Computed values

crystal & symmetry & case & method & remark & result \\
\hline
reaction Al(C2H5)2(Cp)* → Al(C2H5)(Cp)* + C2H5* on Al-terminated NiAl(100) & - & - & harmonic transition-state theory on rev-vdW-DF2 & this method missed its lab check on barriers & log10 of the probability of reaction per surface impingement from the gas at 300 °C 0.0 \\
solid Ni(thd)2(C7H18N2) (C7H18N2 has SMILES CN(C)CCCN(C)C) & - & molecular crystal, space group P21/c, 4 formula units per primitive cell, an ordered model of a disordered crystal & rev-vdW-DF2 & - & density 1.180 g/cm3; cell edge length parallel to the unique axis 19.154 Å \\
amorphous gallium zinc oxide with an atomic Ga:Zn ratio of 1:1 & - & O atom (bonded to 2 Ga and 1 Zn at 1.82 to 1.93 Å), defect-free, quenched sample 4 & LAK on r²SCAN geometries & such values missed their lab check; a learned potential made the glass & NQCC C_Q for ¹⁷O 5.28 MHz \\
β-Ga$_2$O$_3$ & - & Pt$_{\mathrm{Ga}}$ defect, charge 0, spin 1/2, on the Ga site with 6 O at a mean 2.00 Å, about C1 symmetry, nucleus: Pt with 6 O at 2.01 to 2.29 Å, part of the defect and with the most spin & PBEsol on HSE06 geometries & transition-metal guests' couplings missed their lab check; much of the isotropic part may be the PAW potential's error; the orbital term is left out, and may be large & isotropic ¹⁹⁵Pt hyperfine coupling constant A$_{iso}$ 303 MHz \\
amorphous indium gallium oxide with an atomic In:Ga ratio of 1:2 & - & Ga atom (bonded to 4 O; to 5 O without the defect; 2.26 Å from the defect) at an O vacancy (charge +2; the missing O was bonded to 3 In and 1 Ga; nearest metals Ga at 2.3 Å, In at 2.3 Å, In at 2.4 Å, In at 2.7 Å and Ga at 2.9 Å) & HSE06 on r²SCAN geometries & such values missed their lab check; a learned potential made the glass & NQCC C_Q for Ga-71 -20.1 MHz \\
the reaction 7/2 [AlCl3]2(g) + ZrF4(g) + 21/2 H2(g) → ZrAl3(s) + 4 AlF(g) + 21 HCl(g) & - & - & RPBE//rev-vdW-DF2 & this method missed its lab check, putting depositions too far uphill & electronic contribution to the reaction energy 28.22 eV; reaction Gibbs energy at 200 °C with all gaseous species at partial pressures of 1 bar 20.76 eV; reaction Gibbs energy at 300 °C with all gaseous species at partial pressures of 1 bar 19.26 eV; reaction Gibbs energy at 400 °C with all gaseous species at partial pressures of 1 bar 17.78 eV \\
monoclinic (P21/c) Hf0.5Zr0.5O2 with Y on 3.12% of the cation sites and P on 3.12% of the cation sites & - & stress-free, one quasi-random Hf15Zr15YPO64 cell & HSE06 & not checked against measurements & ε$_∞$ (mean) 4.30 \\
gas-phase formation of SiH$_2$ISiHCl$_2$ and HI from SiH$_2$I$_2$ and SiH$_2$Cl$_2$ by silylation & - & - & PW6B95-D3(BJ)//ωB97X-D3(BJ) & not checked against measurements & Δ‡H at 298 K (singlet PES, referenced to separated reactants) 196.9 kJ/mol \\
the gas-phase protolysis Si(CH3)4 + N2H4 → Si(CH3)3(NHNH2) + CH4 & - & - & r²SCAN-D4//ωB97X-D3(BJ) & - & reaction enthalpy ΔH$_r$ (298 K) -62.1 kJ/mol \\
α-quartz SiO$_2$ & - & (S$_{\mathrm{O}}$ + O$_{\mathrm{i}}$) complex, charge +1, spin 1/2, about C1 symmetry, nucleus: O with 2 Si at 1.61 to 1.62 Å, 2.98 Å from the atom with the most spin & r²SCAN on HSE06 geometries & - & nuclear quadrupole coupling constant of ¹⁷O -5.06 MHz; spin density integrated over the atom's Voronoi cell 0.022 electrons \\
F-terminated amorphous Al$_2$O$_3$ (7.2 F nm⁻²) & - & C atom (bonded to H, 2 C and Mg; C-C 1.42 Å, C-Mg 2.36 Å; one of 5 alike) of intact adsorbed MgCp2, coverage 0.90 per nm² & HSE06 ΔSCF on r²SCAN+rVV10 geometries & its lab check passed, but had no case like this; one small patch, and a learned potential made the glass; the surface is metastable, as it has a lower form; partly dissociated, with a bond stretched by over 18%; a bond of the surface opens & binding energy E$_b$ of the carbon 1s level with respect to the vacuum level of the surface without adsorbates (calibrated to one measured line) 290.29 eV \\
HfSiO4 & I41/amd & vanadium (V, which isn't a vacancy) on Hf's site, in its lowest form at each charge & HSE06 & the supercell may bias an open shell's anisotropy; not checked against measurements & formation energy change ΔE$_{form}$ at the VBM for defect charge -2 and a -1.5% hydrostatic change in cell volume 114 meV; formation energy change ΔE$_{form}$ at the VBM for defect charge -2 and a +1.5% hydrostatic change in cell volume -131 meV; strain-induced shift in formation energy under -2% in-plane biaxial strain on (001), q = -2, E$_F$ = E$_{VBM}$ 39 meV; strain-induced shift in formation energy under +2% in-plane biaxial strain on (001), q = -2, E$_F$ = E$_{VBM}$ -156 meV; ΔE$_{form}$ (-1% strain, uniaxial stress ∥ [100], q = -2, E$_F$ at VBM, most stable orientation) 6 meV; ΔE$_{form}$ (+1% strain, uniaxial stress ∥ [100], q = -2, E$_F$ at VBM, most stable orientation) -34 meV \\
a single Al adatom at a B step (with a triangular microfacet) of Pd(111) & - & - & transition-state theory on RPBE with PBEsol's prefactor & the same calculation in r2SCAN+rVV10 missed its lab check on barriers; the adatom is metastable, as it's lower once it enters or rearranges the surface; the slab's magnetism may be an artefact & per-path rate constant for adatom hopping on the terrace at 25 °C 1.3e+10 s⁻¹; per-path rate constant for adatom hopping on the terrace at 100 °C 4.1e+10 s⁻¹; per-path rate constant for adatom hopping on the terrace at 250 °C 1.5e+11 s⁻¹ \\
amorphous In-Ga-Zn oxide (In:Ga:Zn = 1:3:6) & - & Zn atom (bonded to 4 O; 3.51 Å from the defect) at an O vacancy with one H 2.3 Å away (charge -1; as H on metal; the missing O was bonded to 1 Ga and 3 Zn; the metals nearest to the vacant site are Ga at 1.5 Å, Zn at 1.7 Å, Zn at 1.7 Å, Zn at 2.6 Å and In at 3.4 Å) & r²SCAN & such values missed their lab check; a learned potential made the glass; metals trap two of the electrons, and in HSE06 such forms are almost never as stable as charge +1 & nuclear quadrupole coupling constant C_Q of ⁶⁷Zn 23.1 MHz; asymmetry parameter of the nuclear quadrupole interaction 0.23 \\
oxidation by aqueous H$_2$O$_2$ of the Si–Si bond in silicon modeled as a SiH(SiH$_3$)$_2$–SiH$_3$ cluster & - & no further explicit waters, etchant at 1 mol/L, one-step oxidation & LC-ωPBE-D3(BJ)/SMD//B3LYP-D4 & this method missed its lab check; the change with temperature is unreliable & log10 of the Eyring rate constant per bond (s⁻¹) at 80 °C and 1 M etchant -14.4 \\
amorphous In-Ga-Zn-O (In:Ga:Zn = 1:4:1) & - & Ga atom (bonded to 6 O; 3.44 Å from the defect) at interstitial H (charge -1; as H on metal; nearest metals Ga at 1.6 Å, Zn at 1.8 Å, Ga at 2.8 Å, Ga at 2.9 Å and Ga at 3.0 Å) & r²SCAN & such values missed their lab check; a learned potential made the glass; usually not the lowest form at this charge & NQCC C_Q for Ga-71 18.8 MHz; asymmetry parameter of the nuclear quadrupole interaction 0.79 \\
H$_2$_ad on the CoAl(110) facet terminated by both Al and Co and already bearing N(CH$_3$)$_2$ at a surface density of 3.3 nm⁻² & - & 0.91 nm² cell & r²SCAN+rVV10//rev-vdW-DF2 & the same calculation in rev-vdW-DF2 missed its lab check on clean surfaces; the slab's lower magnetic state isn't used & adsorption energy E$_{ads}$ (negative = bound) -0.08 eV \\
Cu$_2$Al$_3$ & P-3m1, #164 & free-standing [2-1-10] NW (diameter 1.06 nm), 25 atoms per repeat, as Al15Cu10 & r²SCAN & magnetic here, unlike the bulk, perhaps spuriously; not relaxed again in its lowest spin state; another spin state competes & N(E$_F$) 0.322 states/(eV atom) \\
PtAl$_2$ & Fm-3m, #225 & fluorite-type structure, under a constant hydrostatic pressure of 4 GPa, in shear on (001) along [110], other stresses relaxed, stress and strain counted from the hydrostatic state & RPBE & not checked against measurements; in r2SCAN an instability sets in before the peak; the crystal gives way abruptly & theoretical strength in shear τ$_{th}$ (first local maximum of the Cauchy stress) 7.40 GPa; engineering shear strain γ$_m$ corresponding to the stress maximum 31.5 % \\
bare anatase TiO2(101) & - & C atom (bonded to 3 H and N; one of 2 alike) of intact adsorbed SiMe3(NMe2), coverage 0.86 per nm² & HSE06 ΔSCF on r²SCAN+rVV10 geometries & not checked against measurements & shift in carbon 1s binding energy from its value for C bonded to 3 H and one N in N,N-dimethyltrimethylsilylamine vapour -0.55 eV \\
Al(C$_2$H$_5$)$_2$(NH$_2$) + NH$_3$ → Al(C$_2$H$_5$)(NH$_2$)$_2$ + C$_2$H$_6$ protolysis transition state in the gas phase & - & singlet path & ωB97X-D3(BJ) & - & forming H–C bond length 1.45 Å; Mayer bond order of the developing hydrogen–carbon bond 0.38 \\
wurtzite AlN co-doped with Ca (16.7% of cation sites) and Ti (16.7% of cation sites) & - & (0001) film at +2% biaxial strain, one quasi-random Al32Ca8Ti8N48 cell, uniform polarization reversal through the layered hexagonal structure & r²SCAN+rVV10 & - & transition-state cell volume normalised by the number of cation sites 21.20 Å^3; c/a ratio at the saddle point 1.344; calculated energy gap (at the transition state) 0.70 eV \\
CH$_3$CH$_2$OH(ads) → CH$_3$CH$_2$O(ads) + H(ads) on Me-amd-precovered (2.5 nm⁻²) Rh(111) & - & 1.57 nm² cell, Me-amd: N,N'-dimethylacetamidinate & optB88-vdW//rev-vdW-DF2 & not checked against measurements & reaction energy with each species adsorbed separately -0.04 eV \\
F⁻ attack on B(OH)$_2$–OSi(OH)$_3$ with B–O bond rupture in water (molecular model of borosilicate glass) & - & 4 further explicit waters, etchant at 1 mol/L, associative path & ωB97M-V/C-PCM//B3LYP-D4 & this method missed its lab check; the change with temperature is unreliable & log10 of the Eyring rate constant per bond (s⁻¹) at 80 °C and 1 M etchant 3.7 \\